Relaxed structures from a DFT study of an ordered monolayer of the phosphonic acid C11H25O4P (R-PO(OH)2 → RPO3H* + H*, R = 11-hydroxyundecyl, H* on a surface anion) on bare wurtzite ZnO(10-10)

They can include metastable forms, forms that only their symmetry keeps from distorting, and reference structures, such as a clean host or a free molecule. Many lattices were held, and may come from another functional. Learned potentials proposed many of the starting structures, and made any amorphous part.

A slab (22 C, 50 H, 32 O, 2 P and 24 Zn atoms), relaxed in rev-vdW-DF2 with the first 24 atoms held:
130
Lattice="-6.4513 5.1962 0 -3.2257 -5.1962 0 0 0 48" pbc="T T F"
O -4.84 -3.225 1
O -8.066 1.972 1
O -4.84 1.972 1
Zn -8.07 0.163 1.344
Zn -4.844 0.163 1.344
Zn -1.618 0.163 1.344
Zn -3.227 -2.618 1.815
Zn -6.453 2.578 1.815
Zn -3.227 2.578 1.815
O -6.457 -0.655 1.964
O -3.231 -0.655 1.964
O -6.457 4.541 1.964
O -3.223 -3.256 3.765
O -6.449 1.941 3.765
O -3.223 1.941 3.765
Zn -6.452 -0.017 3.878
Zn -3.227 -0.017 3.878
Zn -6.452 5.179 3.878
Zn -4.836 -2.64 4.675
Zn -8.061 2.556 4.675
Zn -4.836 2.556 4.675
O -8.065 -0.666 4.758
O -4.839 -0.666 4.758
O -1.613 -0.666 4.758
O -4.836 -3.251 6.607
Zn -8.063 -0.014 6.639
Zn -4.817 -0.047 6.644
O -4.839 1.933 6.575
O -8.091 1.966 6.603
Zn -1.639 -0.04 6.656
Zn -6.45 2.579 7.53
Zn -3.241 -2.656 7.636
O -6.446 -0.689 7.561
Zn -3.238 2.516 7.581
O -6.451 4.566 7.591
O -3.237 -0.659 7.666
Zn -6.373 0.02 9.374
O -6.408 1.967 9.393
Zn -0.072 -0.061 9.482
O -3.26 1.929 9.479
O -3.264 -3.264 9.553
Zn -3.19 -0.056 9.576
O -8.01 -0.596 10.316
O -1.604 -0.773 10.448
Zn -4.868 -2.725 10.549
O -4.869 -0.702 10.495
Zn -8.016 2.461 10.499
Zn -4.81 2.575 10.473
H -7.98 -0.159 11.22
H -5.08 -0.348 11.444
H -1.521 -0.532 11.765
O -7.755 1.356 12.128
O -5.584 2.7 12.211
O -5.551 -3.25 12.27
O -5.571 0.228 12.838
O -1.475 -0.393 12.865
P -6.382 1.553 12.866
P -2.103 0.926 13.396
H -4.301 0.421 13.592
H -3.312 -3.332 14.119
O -3.438 0.624 14.156
H -5.695 3.976 14.433
C -6.692 2.067 14.577
H -7.705 2.502 14.596
C -4.235 -3.623 14.655
H -5.185 -1.67 14.762
H -4.661 2.689 15.06
C -5.684 3.1 15.105
H -6.707 1.16 15.205
H -3.966 -4.463 15.32
C -4.81 -2.447 15.453
H -2.901 -1.505 15.767
H -5.68 -2.796 16.04
C -3.754 -1.851 16.381
H -8.413 0.325 16.35
C -6.01 3.532 16.536
H -4.679 0.095 16.567
H -7.068 3.856 16.59
H -3.361 -2.646 17.046
H -7.28 -0.859 17.009
C -8.339 -0.535 17.043
C -4.248 -0.682 17.229
H -5.93 2.662 17.216
H -2.319 0.272 17.387
H -5.066 -1.02 17.896
C -3.125 -0.072 18.065
H -7.96 1.96 18.241
H -4.002 1.89 18.317
H -3.304 -4.979 18.495
C -8.686 -0.067 18.458
H -2.672 -0.862 18.698
H -6.76 0.829 18.87
C -7.831 1.107 18.935
C -3.565 1.091 18.949
H -4.84 -3.18 19.13
H -5.35 4.283 19.161
H -4.381 0.754 19.621
C -2.433 1.675 19.794
H -6.516 -1.554 20.028
H -1.059 -1.568 20.213
H -2.76 -3.362 20.441
H -2 0.876 20.429
C -8.143 1.56 20.363
H -6.214 2.495 20.594
C -6.126 -2.365 20.673
C -7.273 2.731 20.818
H -4.191 -1.436 21.038
H -7.996 0.709 21.051
H -3.761 2.489 21.283
C -5.069 -1.787 21.616
H -5.902 0.205 21.777
H -5.49 4.101 22.174
H -4.7 -2.587 22.289
H -0.428 -0.009 22.309
C -7.378 3.068 22.309
C -5.656 -0.644 22.442
H -1.976 -1.892 22.574
C -6.458 4.235 22.688
H -6.614 -0.982 22.877
H -7.083 2.178 22.894
H -3.871 0.345 23.214
C -4.794 -0.136 23.588
H -4.487 -0.984 24.236
H -8.85 1.062 24.172
C -6.18 4.352 24.182
O -5.477 0.862 24.357
O -8.468 0.219 24.48
H -6.376 0.52 24.565
H -5.708 3.43 24.554
H -0.666 -0.687 24.75

A slab (22 C, 50 H, 32 O, 2 P and 24 Zn atoms), relaxed in rev-vdW-DF2 with the first 24 atoms held:
130
Lattice="9.677 0 0 0 5.1962 0 0 0 48" pbc="T T F"
O 1.611 1.972 1
O 4.837 1.972 1
O 8.062 1.972 1
Zn 1.607 0.163 1.344
Zn 4.833 0.163 1.344
Zn 8.059 0.163 1.344
Zn 3.224 2.578 1.815
Zn 6.45 2.578 1.815
Zn 9.676 2.578 1.815
O 3.22 4.541 1.964
O 6.446 4.541 1.964
O 9.671 4.541 1.964
O 0.003 1.941 3.765
O 3.228 1.941 3.765
O 6.454 1.941 3.765
Zn -0.001 5.179 3.878
Zn 3.225 5.179 3.878
Zn 6.45 5.179 3.878
Zn 1.616 2.556 4.675
Zn 4.841 2.556 4.675
Zn 8.067 2.556 4.675
O 1.612 4.53 4.758
O 4.838 4.53 4.758
O 8.064 4.53 4.758
O 1.603 1.942 6.61
O 4.842 1.945 6.575
O 8.097 1.939 6.591
Zn 4.826 5.163 6.649
Zn 8.078 5.156 6.642
Zn 1.613 5.149 6.662
Zn 6.466 2.531 7.542
Zn 0.003 2.519 7.643
Zn 3.234 2.555 7.56
O 3.232 4.546 7.631
O 6.455 4.522 7.58
O 9.668 4.516 7.622
O 3.28 1.943 9.436
O 6.471 1.927 9.409
Zn 6.462 5.16 9.426
Zn 0.025 5.11 9.506
Zn 3.166 5.168 9.534
O 9.663 1.9 9.563
O 1.598 4.435 10.406
O 4.851 4.584 10.439
Zn 1.649 2.478 10.492
Zn 4.828 2.513 10.456
O 8.047 4.422 10.469
Zn 8.015 2.418 10.583
H 7.977 4.962 11.322
H 5.015 4.816 11.414
H 1.422 4.699 11.726
O 7.741 1.238 12.143
O 2.4 1.895 12.185
O 5.618 2.625 12.186
O 1.212 4.909 12.784
P 6.377 1.495 12.907
O 5.542 0.209 12.985
P 2.003 0.945 13.324
H 4.186 0.371 13.632
H 0.135 2.216 13.894
O 3.271 0.499 14.127
H 7.547 2.958 14.314
C 0.904 1.714 14.511
C 6.813 2.16 14.53
H 4.994 3.327 14.623
H 2.162 3.435 14.945
H 0.387 0.901 15.049
H 7.346 1.381 15.105
C 5.635 2.754 15.315
C 1.54 2.703 15.489
H 9.484 3.981 15.562
H 5.011 1.947 15.737
H 6.79 4.451 15.972
H 2.215 2.163 16.178
C 0.449 3.428 16.277
C 6.124 3.689 16.425
H 4.367 4.945 16.438
H 9.461 2.681 16.755
H 1.646 5.131 16.882
H 6.753 3.126 17.145
C 4.997 4.403 17.17
H 8.884 0.458 17.342
C 0.966 4.388 17.343
H 4.334 3.656 17.647
H 6.209 0.904 17.753
H 1.583 3.833 18.076
C 9.508 5.104 18.076
C 5.512 0.185 18.228
H 3.821 1.529 18.185
H 8.835 4.352 18.532
H 1.002 1.617 18.693
C 4.401 0.957 18.937
H 6.114 4.829 18.977
C 0.325 0.869 19.15
H 8.267 2.174 19.196
H 3.684 0.243 19.385
H 5.648 2.609 19.582
H 0.948 0.311 19.877
C 8.891 1.596 19.908
H 3.255 3.295 19.883
C 4.905 1.914 20.02
H 8.209 0.857 20.372
H 0.476 3.24 20.492
C 3.775 2.711 20.67
H 5.449 1.338 20.794
C 9.466 2.519 20.976
H 3.018 2.017 21.079
H 7.841 3.954 21.147
H 5.003 4.345 21.409
H 2.594 5.057 21.464
H 0.425 1.927 21.663
C 8.447 3.302 21.806
C 4.212 3.666 21.784
H 7.735 2.611 22.295
C 3.026 4.48 22.303
H 0.239 4.782 22.338
H 4.663 3.086 22.613
H 2.252 3.777 22.651
C 9.185 4.135 22.854
H 7.783 0.575 23.128
H 4.269 0.841 23.16
C 3.364 0.264 23.422
H 0.088 3.452 23.502
O 2.344 1.254 23.642
C 8.329 5.028 23.731
H 1.508 0.833 23.939
H 7.585 4.448 24.307
H 3.585 4.908 24.357
O 9.169 0.604 24.631
H 9.382 0.041 25.397

A slab (22 C, 50 H, 32 O, 2 P and 24 Zn atoms), relaxed in rev-vdW-DF2 with the first 24 atoms held:
130
Lattice="-6.4513 5.1962 0 -3.2257 -5.1962 0 0 0 48" pbc="T T F"
O -4.84 -3.225 1
O -8.066 1.972 1
O -4.84 1.972 1
Zn -8.07 0.163 1.344
Zn -4.844 0.163 1.344
Zn -1.618 0.163 1.344
Zn -3.227 -2.618 1.815
Zn -6.453 2.578 1.815
Zn -3.227 2.578 1.815
O -6.457 -0.655 1.964
O -3.231 -0.655 1.964
O -6.457 4.541 1.964
O -3.223 -3.256 3.765
O -6.449 1.941 3.765
O -3.223 1.941 3.765
Zn -6.452 -0.017 3.878
Zn -3.227 -0.017 3.878
Zn -6.452 5.179 3.878
Zn -4.836 -2.64 4.675
Zn -8.061 2.556 4.675
Zn -4.836 2.556 4.675
O -8.065 -0.666 4.758
O -4.839 -0.666 4.758
O -1.613 -0.666 4.758
O -4.815 -3.249 6.608
Zn -8.086 -0.02 6.634
Zn -4.838 -0.025 6.639
Zn -1.585 -0.037 6.647
O -8.064 1.957 6.591
O -4.878 1.957 6.598
Zn -3.237 2.56 7.523
Zn -3.196 -2.688 7.642
O -6.468 -0.651 7.572
O -3.213 -0.694 7.551
Zn -6.483 2.562 7.632
O -6.437 4.565 7.673
Zn -6.532 0.048 9.402
Zn -3.202 -0.038 9.382
O -3.272 1.927 9.392
O -6.595 1.993 9.516
O -3.157 -3.25 9.561
Zn -9.627 -0.024 9.562
O -4.876 -0.722 10.23
Zn -4.882 -2.702 10.394
Zn -4.893 2.422 10.448
O -8.019 -0.772 10.517
O -1.625 -0.617 10.466
Zn -1.777 -2.599 10.929
H -4.825 -0.215 11.111
H -1.723 -0.052 11.296
H -7.712 -0.525 11.471
O -4.895 1.165 11.944
O -1.91 1.437 12.065
O -3.323 -2.061 12.357
O -7.119 2.263 12.506
O -6.826 -0.272 12.788
P -6.156 1.124 12.878
P -4.326 -2.937 13.113
H -5.927 -1.415 13.493
H -9.179 0.664 13.683
O -5.318 -2.071 13.994
H -1.923 -0.361 14.042
C -3.554 -4.081 14.262
H -4.897 2.345 14.43
C -5.471 1.404 14.523
H -4.728 0.601 14.678
C -1.247 0.017 14.832
H -3.083 -3.487 15.065
H -0.603 -0.839 15.101
H -7.753 -0.229 15.336
H -7.244 2.218 15.454
C -6.452 1.484 15.691
H -3.603 -1.079 15.843
H -2.713 1.281 15.827
C -7.096 0.169 16.131
C -2.056 0.425 16.068
H -6.314 -0.597 16.289
C -2.885 -0.741 16.615
H -5.905 1.899 16.557
H -2.21 -1.602 16.8
H -1.363 0.783 16.855
H -6.166 4.044 17.198
H -8.614 1.202 17.275
C -7.885 0.381 17.422
H -5.153 -1.966 17.662
H -4.33 0.42 17.745
C -3.642 -0.433 17.91
C -5.401 4.347 17.935
H -4.696 3.496 18.017
H -7.19 0.74 18.207
C -4.431 -1.636 18.434
H -3.735 -2.487 18.575
H -2.924 -0.1 18.685
H -7.65 3.128 19.127
H -3.531 -4.936 19.199
C -6.066 4.593 19.287
H -3.469 2.302 19.459
H -5.856 -0.52 19.631
C -5.17 -1.383 19.75
C -6.84 3.395 19.834
H -6.174 2.511 19.881
H -8.522 -0.294 20.021
C -5.955 -2.604 20.229
H -5.257 -3.462 20.309
H -4.441 -1.09 20.529
H -2.639 -2.901 21.006
H -1.595 -0.596 21.146
C -0.989 -1.521 21.21
H -4.998 1.275 21.336
H -7.397 -1.607 21.515
C -3.437 2.763 21.577
C -1.874 -2.638 21.764
H -3.441 0.624 21.862
H -7.726 1.638 21.918
H -6.631 3.901 21.931
C -4.138 1.47 22.006
H -5.925 -2.143 22.345
H -4.262 -3.504 22.65
H -3.061 -1.246 22.89
C -2.572 -2.223 23.06
H -6.084 0.129 23.269
C -3.65 -3.196 23.526
C -4.61 1.446 23.454
H -5.299 2.287 23.663
O -5.256 0.192 23.782
H -3.205 -4.117 23.944
H -1.837 -2.063 23.869
H -3.755 1.53 24.143
H -4.649 -1.703 24.354
O -4.478 -2.651 24.555

A slab (22 C, 50 H, 32 O, 2 P and 24 Zn atoms), relaxed in rev-vdW-DF2 with the first 24 atoms held:
130
Lattice="9.677 0 0 0 5.1962 0 0 0 48" pbc="T T F"
O 1.611 1.972 1
O 4.837 1.972 1
O 8.062 1.972 1
Zn 1.607 0.163 1.344
Zn 4.833 0.163 1.344
Zn 8.059 0.163 1.344
Zn 3.224 2.578 1.815
Zn 6.45 2.578 1.815
Zn 9.676 2.578 1.815
O 3.22 4.541 1.964
O 6.446 4.541 1.964
O 9.671 4.541 1.964
O 0.003 1.941 3.765
O 3.228 1.941 3.765
O 6.454 1.941 3.765
Zn -0.001 5.179 3.878
Zn 3.225 5.179 3.878
Zn 6.45 5.179 3.878
Zn 1.616 2.556 4.675
Zn 4.841 2.556 4.675
Zn 8.067 2.556 4.675
O 1.612 4.53 4.758
O 4.838 4.53 4.758
O 8.064 4.53 4.758
O 4.83 1.945 6.582
O 8.062 1.944 6.593
O 1.623 1.957 6.617
Zn 1.635 5.167 6.647
Zn 4.84 5.162 6.644
Zn 8.065 5.16 6.638
Zn 3.251 2.544 7.616
Zn 6.438 2.519 7.603
Zn 9.665 2.531 7.598
O 0.011 4.526 7.582
O 3.237 4.544 7.636
O 6.454 4.515 7.583
Zn 6.468 5.166 9.429
Zn 9.665 5.161 9.431
Zn 3.265 0.005 9.492
O 6.377 1.922 9.462
O 9.619 1.933 9.506
O 3.286 1.97 9.514
O 1.605 4.442 10.384
O 8.092 4.426 10.386
Zn 1.607 2.44 10.467
O 4.872 4.613 10.478
Zn 7.958 2.421 10.592
Zn 4.801 2.589 10.765
H 1.624 4.959 11.254
H 8.058 4.953 11.266
H 5.047 4.948 11.419
O 1.61 1.198 12.044
O 6.326 2.78 12.09
O 8.05 1.028 12.196
O 3.44 2.89 12.349
O 5.621 0.446 12.887
P 6.733 1.511 12.896
P 2.542 1.896 13.087
H 4.305 0.646 13.54
H 0.837 3.412 13.627
O 3.349 0.842 13.925
C 1.414 2.69 14.239
H 0.698 1.905 14.546
H 8.034 2.68 14.463
H 5.614 3.607 14.464
C 7.124 2.062 14.573
H 2.808 4.093 15.122
H 7.398 1.188 15.19
C 6.007 2.9 15.217
H 5.165 2.247 15.509
C 2.015 3.402 15.45
H 0.42 4.849 15.452
H 2.48 2.662 16.128
H 7.366 4.314 16.12
C 0.927 4.187 16.184
H 5.014 0.05 16.252
C 6.504 3.69 16.43
H 0.147 3.49 16.549
H 2.216 0.532 16.978
C 5.428 4.587 17.041
H 9.48 1.256 17.237
H 6.896 2.999 17.203
C 1.433 5.037 17.345
H 4.579 3.964 17.383
H 6.781 0.868 17.863
C 0.308 0.637 18.006
H 4.44 1.797 18.007
H 1.923 4.392 18.1
C 5.932 0.245 18.205
H 9.213 5.135 18.382
C 4.849 1.143 18.803
H 1.551 2.234 18.765
H 8.819 2.946 19.024
H 6.342 4.783 18.997
H 4 0.518 19.14
C 0.779 1.536 19.144
H 6.17 2.645 19.635
H 3.809 3.526 19.738
C 9.326 2.332 19.795
H 1.284 0.921 19.914
C 5.328 2.01 19.969
H 8.556 1.634 20.177
C 4.218 2.888 20.547
H 0.909 3.92 20.532
H 5.738 1.359 20.766
H 8.202 4.674 20.828
H 3.379 2.253 20.886
C 0.137 3.232 20.927
H 3.141 0.092 21.37
H 5.507 4.412 21.39
C 8.707 4.049 21.592
H 0.647 2.619 21.695
C 4.656 3.78 21.709
H 7.933 3.372 21.998
C 3.513 4.667 22.206
H 0.355 0.408 22.308
H 5.028 3.153 22.541
H 2.677 4.021 22.531
H 7.681 1.239 22.581
C 9.243 4.942 22.712
H 4.822 0.961 23.085
C 3.914 0.394 23.348
C 8.169 0.614 23.348
H 0.031 4.303 23.488
O 2.922 1.398 23.637
H 2.071 0.954 23.816
H 7.385 5.183 23.814
O 8.708 1.547 24.308
H 4.144 4.998 24.256
H 8.946 1.051 25.112

A slab (11 C, 25 H, 20 O, 1 P and 16 Zn atoms), relaxed in rev-vdW-DF2 with the first 16 atoms held:
73
Lattice="6.4513 0 0 0 5.1962 0 0 0 48" pbc="T T F"
O 1.611 1.972 1
O 4.837 1.972 1
Zn 1.607 0.163 1.344
Zn 4.833 0.163 1.344
Zn 3.224 2.578 1.815
Zn 6.45 2.578 1.815
O 3.22 4.541 1.964
O 6.446 4.541 1.964
O 0.003 1.941 3.765
O 3.228 1.941 3.765
Zn 3.225 5.179 3.878
Zn 6.45 5.179 3.878
Zn 1.616 2.556 4.675
Zn 4.841 2.556 4.675
O 1.612 4.53 4.758
O 4.838 4.53 4.758
O 1.645 1.945 6.592
O 4.814 1.946 6.596
Zn 1.653 5.16 6.647
Zn 4.802 5.16 6.649
Zn 0.007 2.526 7.538
O 0.003 4.515 7.522
Zn 3.227 2.551 7.631
O 3.226 4.549 7.694
O 0.018 1.913 9.409
Zn 0.007 5.145 9.359
O 3.224 1.951 9.537
Zn 3.223 5.176 9.605
O 1.569 4.472 10.43
O 4.884 4.484 10.411
Zn 1.592 2.454 10.55
Zn 4.873 2.466 10.502
H 5.274 4.739 11.344
H 1.174 4.737 11.354
O 5.17 2.041 12.326
O 6.432 5.033 12.348
O 1.315 1.992 12.377
P 6.443 1.311 12.831
H 2.373 4.981 14.416
C 6.346 1.394 14.634
H 5.267 1.479 14.853
H 0.36 2.351 14.925
H 0.026 4.484 15.046
C 2.006 0.067 15.421
C 0.484 0.22 15.417
H 2.483 1.036 15.666
H 4.377 3.711 15.695
H 1.961 3.239 16.18
H 0.151 0.327 16.466
C 2.413 4.21 16.456
C 3.913 4.02 16.651
H 4.373 4.992 16.916
H 6.265 2.59 17.142
H 3.825 2.009 17.441
H 1.962 4.479 17.431
C 4.227 2.996 17.745
C 5.714 2.856 18.062
H 1.548 1.389 18.418
H 6.117 3.838 18.375
H 3.681 3.267 18.669
H 5.555 0.851 18.846
C 6.012 1.816 19.141
C 1.055 1.608 19.385
H 3.34 0.179 19.572
H 1.512 2.543 19.756
H 0.918 4.726 19.993
H 5.514 2.108 20.087
C 1.354 0.474 20.367
C 2.845 0.272 20.56
H 3.283 1.149 21.073
H 0.883 0.677 21.346
O 3.05 4.268 21.332
H 3.991 4.218 21.579

A slab (11 C, 25 H, 20 O, 1 P and 16 Zn atoms), relaxed in rev-vdW-DF2 with the first 16 atoms held:
73
Lattice="-3.2257 5.1962 0 -3.2257 -5.1962 0 0 0 48" pbc="T T F"
O -4.84 1.972 1
O -1.615 1.972 1
Zn -4.844 0.163 1.344
Zn -1.618 0.163 1.344
Zn -3.227 -2.618 1.815
Zn -3.227 2.578 1.815
O -3.231 -0.655 1.964
O -3.231 4.541 1.964
O -3.223 -3.255 3.765
O -3.223 1.941 3.765
Zn -3.227 -0.017 3.878
Zn -3.227 5.179 3.878
Zn -4.836 2.556 4.675
Zn -1.61 2.556 4.675
O -4.839 -0.666 4.758
O -1.613 -0.666 4.758
Zn -4.837 -0.031 6.64
O -4.848 1.952 6.592
O -1.608 1.956 6.603
Zn -1.61 -0.026 6.651
Zn -3.223 -2.67 7.619
O -3.224 -0.68 7.578
Zn -3.234 2.574 7.56
O -3.221 4.567 7.619
Zn -3.307 -0.028 9.43
O -3.274 1.947 9.426
O -3.206 -3.246 9.548
Zn -6.355 -0.036 9.516
O -1.622 -0.646 10.356
O -4.81 -0.722 10.481
Zn -4.832 2.546 10.532
Zn -1.66 2.528 10.477
H -1.673 -0.148 11.225
H -4.398 -0.36 11.839
O -1.988 1.353 12.045
O -4.312 2.387 12.403
O -3.95 -0.126 12.776
P -3.313 1.31 12.866
H -4.314 -2.597 14.012
C -2.858 1.482 14.598
H -2.463 0.486 14.866
C -1.786 2.552 14.865
H -2.25 3.552 14.933
H -3.772 1.636 15.196
H -2.447 -1.901 15.466
H -3.785 -3.979 16.025
C -4.209 -2.96 16.128
C -3.068 -1.977 16.382
H -3.482 -0.963 16.554
H -3.637 3.888 16.945
H -1.65 2.2 17.011
H -4.994 1.811 17.387
C -2.19 -2.376 17.567
C -1.052 -1.395 17.845
H -1.471 -0.383 18.013
H -4.882 -0.694 18.437
H -2.819 -2.474 18.473
H -2.985 2.4 18.874
C -3.417 3.406 19.044
C -5.523 -0.795 19.336
H -5.962 0.205 19.516
H -2.875 -0.154 19.834
H -4.061 3.309 19.939
H -4.259 -2.211 20.385
C -4.651 -1.186 20.529
C -3.493 -0.211 20.748
H -3.882 0.808 20.926
H -5.282 -1.234 21.439
H -2.201 -1.628 21.747
C -2.597 -0.606 21.906
O -1.517 0.346 21.982
H -0.892 0.052 22.669
H -3.174 -0.613 22.853

A slab (11 C, 25 H, 20 O, 1 P and 16 Zn atoms), relaxed in rev-vdW-DF2 with the first 16 atoms held:
73
Lattice="6.4513 0 0 0 5.1962 0 0 0 48" pbc="T T F"
O 1.611 1.972 1
O 4.837 1.972 1
Zn 1.607 0.163 1.344
Zn 4.833 0.163 1.344
Zn 3.224 2.578 1.815
Zn 6.45 2.578 1.815
O 3.22 4.541 1.964
O 6.446 4.541 1.964
O 0.003 1.941 3.765
O 3.228 1.941 3.765
Zn 3.225 5.179 3.878
Zn 6.45 5.179 3.878
Zn 1.616 2.556 4.675
Zn 4.841 2.556 4.675
O 1.612 4.53 4.758
O 4.838 4.53 4.758
O 1.591 1.943 6.595
O 4.859 1.946 6.59
Zn 1.601 5.155 6.652
Zn 4.865 5.162 6.651
Zn 3.227 2.536 7.543
Zn 6.447 2.543 7.62
O 0.002 4.538 7.649
O 3.239 4.525 7.567
O 3.224 1.919 9.413
Zn 3.171 5.138 9.434
O 6.425 1.935 9.531
Zn 0.093 5.149 9.548
O 4.845 4.468 10.447
Zn 1.623 2.548 10.456
Zn 4.792 2.455 10.511
O 1.659 4.503 10.463
H 4.775 4.935 11.321
H 2.181 4.702 11.904
O 4.462 1.471 12.166
O 1.942 2.087 12.322
O 2.73 4.903 12.77
P 3.092 1.245 12.872
C 3.331 1.524 14.629
H 3.821 2.507 14.74
H 1.075 3.228 14.686
H 4.065 0.76 14.943
H 1.329 0.738 14.994
C 2.038 1.445 15.461
C 1.365 2.802 15.664
H 5.826 2.085 16.117
H 2.104 3.505 16.098
H 5.731 4.619 16.057
H 2.279 1.018 16.45
C 0.154 2.709 16.591
C 6.016 4.065 16.974
H 3.987 3.436 17.385
H 0.444 2.172 17.516
H 0.351 4.678 17.458
H 4.088 0.773 17.551
C 4.811 3.96 17.909
C 4.312 0.116 18.413
H 5.066 3.32 18.775
H 2.276 4.675 18.752
H 2.37 2.007 18.885
H 5.119 0.626 18.972
C 3.077 0.01 19.305
C 2.551 1.368 19.771
H 0.503 0.692 19.991
H 0.526 3.222 20.023
H 3.314 4.573 20.182
H 3.33 1.88 20.365
C 1.253 1.257 20.574
C 0.664 2.614 20.932
H 1.431 0.676 21.5
O 5.805 2.527 21.525
H 1.353 3.171 21.597
H 5.847 1.883 22.256

A slab (22 C, 50 H, 48 O, 2 P and 40 Zn atoms), relaxed in rev-vdW-DF2 with the first 40 atoms held:
162
Lattice="3.2257 10.3924 0 -6.4513 5.1962 0 0 0 48" pbc="T T F"
O -1.615 1.972 1
O -4.84 7.168 1
O -1.615 7.168 1
O 1.611 7.168 1
O -1.615 12.364 1
Zn -4.844 5.359 1.344
Zn -1.618 5.359 1.344
Zn 1.607 5.359 1.344
Zn -1.618 10.555 1.344
Zn 1.607 10.555 1.344
Zn -0.001 2.578 1.815
Zn -3.227 7.774 1.815
Zn -0.001 7.774 1.815
Zn -3.227 12.97 1.815
Zn -0.001 12.97 1.815
O -3.231 4.541 1.964
O -0.005 4.541 1.964
O -3.231 9.737 1.964
O -0.005 9.737 1.964
O -3.231 14.933 1.964
O 0.003 1.941 3.765
O -3.223 7.137 3.765
O 0.003 7.137 3.765
O -3.223 12.333 3.765
O 0.003 12.333 3.765
Zn -3.227 5.179 3.878
Zn -0.001 5.179 3.878
Zn -3.227 10.376 3.878
Zn -0.001 10.376 3.878
Zn -3.227 15.572 3.878
Zn -1.61 2.556 4.675
Zn -4.836 7.752 4.675
Zn -1.61 7.752 4.675
Zn 1.616 7.752 4.675
Zn -1.61 12.948 4.675
O -4.839 4.53 4.758
O -1.613 4.53 4.758
O -4.839 9.726 4.758
O -1.613 9.726 4.758
O 1.612 9.726 4.758
O -1.63 1.96 6.599
Zn -4.829 5.158 6.643
O -4.862 7.137 6.587
O -1.618 7.144 6.614
O 1.612 7.139 6.578
Zn -4.83 10.354 6.648
Zn 1.581 10.376 6.642
O -1.57 12.328 6.592
Zn -1.634 5.15 6.662
Zn -1.583 10.343 6.666
Zn -3.205 12.932 7.514
Zn -0.017 2.563 7.579
O -3.25 4.547 7.645
O 0.007 4.548 7.586
Zn -3.263 7.727 7.562
Zn 0.021 7.759 7.553
O -3.219 9.712 7.588
Zn 0.012 12.945 7.638
O -3.241 14.918 7.555
O 0.02 9.745 7.681
Zn 3.199 10.389 9.378
O -3.205 12.317 9.38
O -0.034 1.946 9.456
Zn -0.092 5.119 9.483
O -3.305 7.132 9.496
O 0.027 7.114 9.467
Zn -3.133 10.347 9.468
O 0.04 12.344 9.549
Zn -3.19 5.141 9.572
Zn -0.03 10.375 9.618
Zn -1.629 7.848 10.136
O -4.904 4.488 10.409
Zn 1.653 7.631 10.434
O -4.826 9.711 10.387
O -1.619 4.574 10.459
Zn -4.899 7.696 10.528
O 1.658 9.633 10.464
O -1.618 9.694 10.475
Zn -1.618 12.838 10.456
Zn -1.598 2.659 10.591
H -5.171 4.732 11.348
H -4.787 10.198 11.256
H 1.967 9.936 11.377
O 1.954 6.596 12.079
O -2.003 12.446 12.292
O -1.327 1.975 12.375
O -5.192 7.224 12.364
O -3.227 15.412 12.552
P -0.024 1.342 12.907
P -3.302 12.109 13.026
H -2.643 9.905 13.369
H -3.502 14.212 13.507
O -3.687 13.311 13.975
H -3.824 5.651 14.094
C -3.008 10.681 14.069
H -3.961 10.324 14.491
H -0.496 9.488 14.594
C -0.024 1.533 14.703
H -1.296 11.796 14.828
H 0.166 2.602 14.894
H -1.363 4.887 14.898
H -1.06 1.331 15.031
C -4.007 5.988 15.13
H -3.716 7.057 15.159
C -1.958 10.974 15.157
H -5.783 4.783 15.37
C -5.492 5.842 15.482
C -1.081 9.767 15.492
H -1.712 8.891 15.734
C -1.632 5.268 15.903
H -1.31 6.328 15.927
H 1.01 4.18 15.998
H 1.492 8.818 15.964
H -3.454 4.116 16.05
C -3.148 5.181 16.104
H -2.473 11.335 16.065
H 0.388 11.022 16.448
H -5.62 6.076 16.556
C -0.132 10.064 16.651
H -1.224 3.413 16.919
C 0.917 8.981 16.894
C -0.904 4.472 16.988
C 0.626 4.523 16.98
H -3.385 5.505 17.138
H 0.971 5.569 17.094
H 0.422 8.016 17.114
H -3.382 8.315 17.131
H -2.899 13.476 17.179
H -0.72 10.239 17.573
H 2.257 10.369 17.849
H 0.774 2.636 18.016
H -1.255 4.82 17.978
C 1.875 9.344 18.027
C -3.72 8.723 18.102
C -5.243 8.849 18.098
H -1.42 7.14 18.239
H -3.259 9.726 18.196
C -3.381 13.596 18.168
H -0.649 13.135 18.273
H -3.727 12.588 18.47
H -5.307 4.764 18.865
H 1.325 9.394 18.987
H 0.868 4.037 19.076
H -1.548 2.667 19.247
H -3.735 6.833 19.163
C -1.722 7.587 19.2
C -3.227 7.812 19.233
C -2.354 14.126 19.167
H -1.181 8.548 19.303
C -1.069 13.305 19.284
H -3.092 4.64 19.712
H -1.291 12.304 19.7
C -3.262 3.638 20.148
O -1.259 6.656 20.204
H -3.518 8.245 20.209
H -2.821 14.221 20.165
C -1.909 2.948 20.259
H -1.013 4.676 20.564
H -1.983 2.017 20.847
O -0.945 3.767 20.931
H -1.519 6.994 21.081
H -3.666 3.809 21.162
